DFT results

r2SCAN+rVV10 predicts that La2PbCs2S5 (space group R3m) has a formation energy of -1.88 eV/atom.

r2SCAN+U gives RbCuF4 (space group I4/mcm) (no spin) an average volume per atom of 17.1 Å3/atom.

r2SCAN+rVV10 gives Cu3Ca2Li2As3 (space group P63/mmc) a ρ of 4.84 g/cc, a decomposition energy (negative if stable) of 0 meV per atom and a cohesive energy of 3.73 eV/atom.

HSE06 gives HfPbS3 (space group Pnma) a computed smallest direct gap of 1.96 eV.

DD-r2SCANH with spin-orbit coupling gives YHS (space group P63/mmc) a computed Eg of 3.22 eV.

r²SCAN predicts that Na2GeOS2 (space group Cmc21) has an average volume per atom of 20.8 Å3/atom.

r2SCAN+rVV10 gives Be2LiNaN2 (space group C2221) a computed smallest direct gap of 1.66 eV.

HSE06 predicts that Na3YBr6 (space group P21/c) has a computed Eg of 5.54 eV.

r2SCAN+D4 predicts that AuAsTe (space group Pca21) has a ρ of 8.45 g/cc.

PBEsol gives NbK4Sb3O12 (space group R-3m) (compare: mixture) a volume calculated with the PBEsol functional of 14.59 Å3/atom and an E_form at the PBEsol level of -1.875 eV/atom.

r²SCAN predicts that cesium hexafluorovanadate(V) (space group R-3) has a ρ of 3.64 g/cc, a decomposition energy (negative if stable) of -150 meV per atom and a cohesive energy of 4.44 eV/atom.

r2SCAN+rVV10 predicts that PdFr2Br4 (space group P4/mmm) has a computed smallest direct gap of 1.68 eV.